First-principles data

crystal & symmetry & system & theory & remark & result \\
\hline
amorphous InGaZnO4 & - & O atom (bonded to 1 In, 1 Ga and 1 Zn at 1.89 to 2.02 Å), defect-free, quenched sample 7 & r2SCAN with semicore states & such values missed their lab check; a learned potential made the glass & ¹⁷O quadrupolar coupling constant C_Q 4.92 MHz \\
gaseous FeI(CO)4⁻ & - & anion of: tetracarbonyliodoiron & ωB97M-V//ωB97X-D3(BJ) & - & spin multiplicity of the lowest electronic state 1 \\
silicon carbide (SiC) & F-43m & CTB on (111), ortho-twin & r2SCAN & not checked against measurements & planar fault energy -2.2 mJ/m²; unrelaxed fault energy -1.2 mJ/m² \\
decomposition of CH$_{2}$NH* to CHNH* and H* on the Sc/Si-terminated (010) surface of ScSi indexed with c < a < b & - & - & r2SCAN+rVV10//rev-vdW-DF2 & not checked against measurements & ΔE of reaction with adsorbates at infinite separation -0.02 eV \\